compound & space group & method & result \\
\hline
Fe3Cr2Ge2 & R3m, #160 & r2SCAN & per-atom electron population of the occupied Cr(3d) states 5.1; occupied Cr 3d band center relative to the Fermi level -2.52 eV; per-atom electron population of the occupied Fe(3d) states 6.8; occupied Fe 3d band center relative to the Fermi level -2.99 eV; per-atom electron population of the occupied Ge(4s) states 1.4; occupied Ge 4s band center relative to the Fermi level -9.73 eV \\
CuYGeTe3 & Pnma, #62 & r²SCAN+rVV10 & per-atom electron population of the occupied Te(5s) states 1.8; occupied Te 5s band center relative to the valence band maximum -11.06 eV; per-atom electron population of the occupied Te(5p) states 4.4; occupied Te 5p band center relative to the valence band maximum -2.60 eV \\
Zn2NbTi3 & P4/mmm, #123 & r2SCAN & per-atom electron population of the occupied Ti(3d) states 3.0; occupied Ti 3d band center relative to the Fermi level -1.31 eV; per-atom electron population of the occupied Nb(4d) states 4.5; occupied Nb 4d band center relative to the Fermi level -1.51 eV; per-atom electron population of the occupied Zn(3d) states 9.9; occupied Zn 3d band center relative to the Fermi level -7.26 eV \\
In8AgPt6 & R-3, #148 & r2SCAN & per-atom electron population of the occupied Pt(5d) states 9.1; occupied Pt 5d band center relative to the Fermi level -3.33 eV; per-atom electron population of the occupied Ag(4d) states 9.8; occupied Ag 4d band center relative to the Fermi level -4.51 eV; per-atom electron population of the occupied In(5s) states 1.1; occupied In 5s band center relative to the Fermi level -6.22 eV \\
V3Sn3Cr2Li4O16 & P1, #1 & r²SCAN+U & per-atom electron population of the occupied V(3d) states 3.1; occupied V 3d band center relative to the valence band maximum -2.64 eV; per-atom electron population of the occupied O(2p) states 5.0; occupied O 2p band center relative to the valence band maximum -3.94 eV \\
Cu3Ni & P2/m, #10 & r2SCAN & per-atom electron population of the occupied Ni(3d) states 9.0; occupied Ni 3d band center relative to the Fermi level -1.42 eV; per-atom electron population of the occupied Cu(3d) states 9.8; occupied Cu 3d band center relative to the Fermi level -3.00 eV \\
Al2In2Sr3 & Immm, #71 & r2SCAN & per-atom electron population of the occupied In(5s) states 1.4; occupied In 5s band center relative to the Fermi level -5.30 eV; per-atom electron population of the occupied In(5p) states 2.9; occupied In 5p band center relative to the Fermi level -1.28 eV; per-atom electron population of the occupied Al(3p) states 2.6; occupied Al 3p band center relative to the Fermi level -1.89 eV \\
Zn5Au4Ca2 & Fmmm, #69 & r2SCAN & per-atom electron population of the occupied Au(5d) states 9.8; occupied Au 5d band center relative to the Fermi level -4.91 eV; per-atom electron population of the occupied Zn(3d) states 10; occupied Zn 3d band center relative to the Fermi level -7.59 eV \\
SnGa4Zn3Sr2 & P-4m2, #115 & r2SCAN & per-atom electron population of the occupied Zn(3d) states 10; occupied Zn 3d band center relative to the Fermi level -7.60 eV; per-atom electron population of the occupied Ga(4s) states 1.4; occupied Ga 4s band center relative to the Fermi level -6.26 eV; per-atom electron population of the occupied Ga(4p) states 2.9; occupied Ga 4p band center relative to the Fermi level -2.74 eV \\
Ta3CAs & Cmcm, #63 & r2SCAN & per-atom electron population of the occupied Ta(5d) states 4.0; occupied Ta 5d band center relative to the Fermi level -3.57 eV; per-atom electron population of the occupied C(2p) states 3.3; occupied C 2p band center relative to the Fermi level -5.23 eV; per-atom electron population of the occupied As(4s) states 1.5; occupied As 4s band center relative to the Fermi level -13.13 eV \\
SnNi2Mg6 & Immm, #71 & r2SCAN & per-atom electron population of the occupied Ni(3d) states 9.2; occupied Ni 3d band center relative to the Fermi level -1.67 eV; per-atom electron population of the occupied Sn(5s) states 1.8; occupied Sn 5s band center relative to the Fermi level -7.85 eV; per-atom electron population of the occupied Sn(5p) states 4.2; occupied Sn 5p band center relative to the Fermi level -3.01 eV \\
GaZn2NiSr & P4/mmm, #123 & r2SCAN & per-atom electron population of the occupied Ga(4p) states 3.0; occupied Ga 4p band center relative to the Fermi level -2.57 eV \\
In2Hf4CP & P-3m1, #164 & r2SCAN & per-atom electron population of the occupied C(2p) states 3.3; occupied C 2p band center relative to the Fermi level -3.49 eV; per-atom electron population of the occupied P(3p) states 3.6; occupied P 3p band center relative to the Fermi level -4.53 eV \\
Ta10Ge6C & P-31m, #162 & r2SCAN & per-atom electron population of the occupied C(2p) states 3.3; occupied C 2p band center relative to the Fermi level -5.00 eV \\
Sn2In2Ir3 & C2/m, #12 & r2SCAN & per-atom electron population of the occupied Sn(5s) states 1.4; occupied Sn 5s band center relative to the Fermi level -7.61 eV; per-atom electron population of the occupied Sn(5p) states 2.5; occupied Sn 5p band center relative to the Fermi level -3.69 eV \\
Pd4Y3P4 & Immm, #71 & r2SCAN & per-atom electron population of the occupied Y(4d) states 2.1; occupied Y 4d band center relative to the Fermi level -3.27 eV; per-atom electron population of the occupied Pd(4d) states 9.3; occupied Pd 4d band center relative to the Fermi level -3.65 eV; per-atom electron population of the occupied P(3p) states 3.8; occupied P 3p band center relative to the Fermi level -3.91 eV \\
PdVTi2 & P4/mmm, #123 & r2SCAN & per-atom electron population of the occupied Ti(3d) states 2.9; occupied Ti 3d band center relative to the Fermi level -1.68 eV; per-atom electron population of the occupied V(3d) states 4.0; occupied V 3d band center relative to the Fermi level -1.36 eV; per-atom electron population of the occupied Pd(4d) states 9.2; occupied Pd 4d band center relative to the Fermi level -4.08 eV \\
Au8AgGe2 & C2/m, #12 & r2SCAN & per-atom electron population of the occupied Ag(4d) states 9.9; occupied Ag 4d band center relative to the Fermi level -4.54 eV; per-atom electron population of the occupied Au(5d) states 9.7; occupied Au 5d band center relative to the Fermi level -4.60 eV; per-atom electron population of the occupied Ge(4s) states 1.7; occupied Ge 4s band center relative to the Fermi level -8.47 eV \\
InAg8Cu2 & C2/m, #12 & r2SCAN & per-atom electron population of the occupied In(5p) states 2.6; occupied In 5p band center relative to the Fermi level -3.38 eV \\
Zn2Ag6Mg & C2/c, #15 & r2SCAN & per-atom electron population of the occupied Ag(4d) states 9.9; occupied Ag 4d band center relative to the Fermi level -5.17 eV; per-atom electron population of the occupied Zn(3d) states 10; occupied Zn 3d band center relative to the Fermi level -7.72 eV \\
Cu4Sc2YSi4 & Immm, #71 & r2SCAN & per-atom electron population of the occupied Si(3p) states 3.4; occupied Si 3p band center relative to the Fermi level -3.25 eV \\
AcInIO6 & P312 & r2SCAN & per-atom electron population of the occupied In(5s) states 0.5; occupied In 5s band center relative to the Fermi level -6.66 eV; per-atom electron population of the occupied In(5p) states 0.7; occupied In 5p band center relative to the Fermi level -4.90 eV; per-atom electron population of the occupied Ac(6d) states 0.9; occupied Ac 6d band center relative to the Fermi level -4.40 eV \\
Pt4NiLa2As3 & P-4m2, #115 & r2SCAN & per-atom electron population of the occupied La(5d) states 2.2; occupied La 5d band center relative to the Fermi level -2.95 eV; per-atom electron population of the occupied La(4f) states 0.2; occupied La 4f band center relative to the Fermi level -2.12 eV; per-atom electron population of the occupied Ni(3d) states 8.8; occupied Ni 3d band center relative to the Fermi level -1.49 eV \\
Al4RhLaSi2 & P4/mmm, #123 & r2SCAN & per-atom electron population of the occupied Al(3p) states 2.0; occupied Al 3p band center relative to the Fermi level -3.99 eV; per-atom electron population of the occupied Si(3p) states 2.9; occupied Si 3p band center relative to the Fermi level -3.86 eV \\